DFT results

According to PBEsol on HSE06 geometries, As on O's site in monoclinic ZrO2 in P21/c (charge +2, spin 1/2, on the O site with 3 Zr at a mean 2.09 Å, about C1 symmetry, nucleus: O with 4 Zr at 2.05 to 2.34 Å, 2.57 Å from the atom with the most spin) (remark: this charge is never the stable one) has an isotropic ¹⁷O hyperfine coupling a of -12.1 MHz, an axial ¹⁷O hyperfine coupling b (A∥ = a + 2b) of -3.89 MHz, a quadrupole coupling eQVzz/h of ¹⁷O of -1.22 MHz and a net spin on the atom (in its Voronoi cell) of 0.029 electrons. According to r2SCAN on HSE06 geometries, the H-Sn pair (H_{i}–Sn_{Hf}) in m-HfO2 (charge 0, spin 1/2, about C1 symmetry, nucleus: O with 3 Hf at 2.12 to 2.22 Å and 1 Sn at 2.34 Å, 2.34 Å from the atom with the most spin) (remark: this charge is never the stable one; in a test radical the isotropic part was over 25% off the all-electron value) has an isotropic ¹⁷O hyperfine coupling a of -49.3 MHz and an axial ¹⁷O hyperfine coupling b (A∥ = a + 2b) of -7.70 MHz. According to HSE06 hybrid DFT, As on Si's site next to a vacancy of O in alpha-quartz SiO2 in P3221 (charge 0, spin 1/2, about C1 symmetry, nucleus: O with 1 Si at 1.62 Å and 1 As at 1.78 Å, 3.91 Å from the atom with the most spin) has an isotropic ¹⁷O hyperfine coupling a of -15.1 MHz, an axial ¹⁷O hyperfine coupling b (A∥ = a + 2b) of -3.20 MHz, a quadrupole coupling eQVzz/h of ¹⁷O of -6.93 MHz, a field-gradient asymmetry η of 0.32, a net spin on the atom (in its Voronoi cell) of 0.013 electrons and a net s spin on the atom (in its PAW sphere) of 0.002 electrons. According to PBEsol on HSE06 geometries, the vacancy-N pair (V_{O}–N_{O}) in B4 ZnO (charge +2, spin 1/2, about Cs symmetry, nucleus: O with 4 Zn at 1.94 to 1.97 Å, 3.29 Å from the atom with the most spin, mean of 2 alike) has an isotropic ¹⁷O hyperfine coupling a of -0.24 MHz, an axial ¹⁷O hyperfine coupling b (A∥ = a + 2b) of -2.90 MHz, a quadrupole coupling eQVzz/h of ¹⁷O of 0.34 MHz and a net spin on the atom (in its Voronoi cell) of 0.015 electrons. At the r2SCAN on HSE06 geometries level, the N-Li pair (N_{O}–Li_{Zn}) in InGaZnO4 (indium gallium zinc oxide) in No. 10 (Ga and Zn ordered in rows, charge +3, spin 1/2, on the O site with 2 Ga and 2 Zn at a mean 1.99 Å, about C1 symmetry, nucleus: O with 1 N at 1.32 Å and 2 In at 2.22 to 2.46 Å, 1.32 Å from the atom with the most spin) (remark: in a test radical the isotropic part was over 25% off the all-electron value) shows an isotropic ¹⁷O hyperfine coupling a of -32.5 MHz and an axial ¹⁷O hyperfine coupling b (A∥ = a + 2b) of -34.5 MHz. According to PBEsol on HSE06 geometries, a missing Al atom (V_{Al}) in alpha-Al2O3 (charge -2, spin 1/2, about C1 symmetry, nucleus: O with 3 Al at 1.87 to 1.99 Å, with the most spin) has an isotropic ¹⁷O hyperfine coupling a of -24.4 MHz, an axial ¹⁷O hyperfine coupling b (A∥ = a + 2b) of -83.1 MHz, a quadrupole coupling eQVzz/h of ¹⁷O of -7.44 MHz and a net spin on the atom (in its Voronoi cell) of 0.543 electrons. At the HSE06 hybrid DFT level, a missing Hf atom (V_{Hf}) in HfSiO4 in No. 141 (charge +2, spin 1, about C2 symmetry, nucleus: O with 1 Si at 1.63 Å and 2 Hf at 2.12 to 2.33 Å, 2.65 Å from the atom with the most spin, mean of 2 alike) (remark: the state is in doubt) shows an isotropic ¹⁷O hyperfine coupling a of -4.60 MHz, an axial ¹⁷O hyperfine coupling b (A∥ = a + 2b) of -4.09 MHz, a quadrupole coupling eQVzz/h of ¹⁷O of 2.86 MHz, a field-gradient asymmetry η of 0.85, a net spin on the atom (in its Voronoi cell) of 0.045 electrons and a net s spin on the atom (in its PAW sphere) of 0.001 electrons. According to PBEsol on HSE06 geometries, Al on Ti's site in rutile TiO2 in P42/mnm (charge +1, spin 1, about Cs symmetry, nucleus: O with 2 Ti at 1.90 to 2.01 Å and 1 Al at 1.91 Å, 2.68 Å from the atom with the most spin) has an isotropic ¹⁷O hyperfine coupling a of -5.07 MHz, an axial ¹⁷O hyperfine coupling b (A∥ = a + 2b) of 2.84 MHz and a net spin on the atom (in its Voronoi cell) of 0.068 electrons.